Simulation summary

r²SCAN predicts that a-W₃₃Zr₆₇ (remark: a learned potential made the glass; some cells are partly ordered; this method failed its lab check) has a thermal conductivity at 600 K of 11.0 W/m-K.
r²SCAN predicts that non-crystalline N₂₃Ta₇₇ (remark: a learned potential made the glass; some cells are partly ordered; this method failed its lab check) has a thermal conductivity at 600 K of 8.19 W/m-K.
r²SCAN predicts that amorphous Hf70Cu30 (remark: a learned potential made the glass; this method failed its lab check) has a thermal conductivity at 100 K of 1.74 W/m-K, a thermal conductivity at 150 K of 2.43 W/m-K, a thermal conductivity at 200 K of 3.12 W/m-K, a thermal conductivity at 250 K of 3.79 W/m-K, a thermal conductivity at 400 K of 5.84 W/m-K and a thermal conductivity at 500 K of 7.24 W/m-K.
r²SCAN predicts that a-B₃₈Nb₁₂W₅₀ (remark: a learned potential made the glass; this method failed its lab check) has a thermal conductivity at 600 K of 9.23 W/m-K.
r²SCAN predicts that a-Ta₆₉Ti₂₁Zr₁₀ (remark: a learned potential made the glass; some cells are partly ordered; this method failed its lab check) has a thermal conductivity at 600 K of 10.9 W/m-K.
r²SCAN predicts that amorphous Ta50Ir50 (remark: a learned potential made the glass; some cells are partly ordered; this method failed its lab check) has a thermal conductivity at 600 K of 7.91 W/m-K.
r²SCAN predicts that a-Ca₂₄Si₁₂Ti₅₈W₆ (remark: a learned potential made the glass; the alloy has partly unmixed; this method failed its lab check) has a thermal conductivity at 100 K of 1.39 W/m-K, a thermal conductivity at 150 K of 1.96 W/m-K, a thermal conductivity at 200 K of 2.50 W/m-K, a thermal conductivity at 250 K of 3.03 W/m-K, a thermal conductivity at 400 K of 4.61 W/m-K and a thermal conductivity at 500 K of 5.68 W/m-K.
r²SCAN predicts that a-Zr₀.₈Ti₀.₂ (remark: a learned potential made the glass; this method failed its lab check) has a thermal conductivity at 100 K of 2.15 W/m-K, a thermal conductivity at 150 K of 3.04 W/m-K, a thermal conductivity at 200 K of 3.90 W/m-K, a thermal conductivity at 250 K of 4.76 W/m-K, a thermal conductivity at 400 K of 7.33 W/m-K and a thermal conductivity at 500 K of 9.07 W/m-K.
r²SCAN gives amorphous Zr54Ca46 (remark: a learned potential made the glass; the alloy has partly unmixed; this method failed its lab check) a thermal conductivity at 100 K of 1.81 W/m-K, a thermal conductivity at 150 K of 2.57 W/m-K, a thermal conductivity at 200 K of 3.30 W/m-K, a thermal conductivity at 250 K of 4.03 W/m-K, a thermal conductivity at 400 K of 6.25 W/m-K and a thermal conductivity at 500 K of 7.75 W/m-K.
r²SCAN predicts that a-Al₁₈Ta₇W₇₅ (remark: a learned potential made the glass; some cells are partly ordered; this method failed its lab check) has a thermal conductivity at 600 K of 9.52 W/m-K.
r²SCAN predicts that a-Mg₁₆Ni₆₁Si₂₃ (remark: a learned potential made the glass; this method failed its lab check) has a thermal conductivity at 100 K of 2.52 W/m-K, a thermal conductivity at 150 K of 3.62 W/m-K, a thermal conductivity at 200 K of 4.65 W/m-K, a thermal conductivity at 250 K of 5.65 W/m-K, a thermal conductivity at 400 K of 8.50 W/m-K and a thermal conductivity at 500 K of 10.3 W/m-K.
r²SCAN predicts that amorphous Ni52W36N12 (remark: a learned potential made the glass; this method failed its lab check) has a thermal conductivity at 100 K of 1.93 W/m-K, a thermal conductivity at 150 K of 2.75 W/m-K, a thermal conductivity at 200 K of 3.54 W/m-K, a thermal conductivity at 250 K of 4.31 W/m-K, a thermal conductivity at 400 K of 6.62 W/m-K and a thermal conductivity at 500 K of 8.18 W/m-K.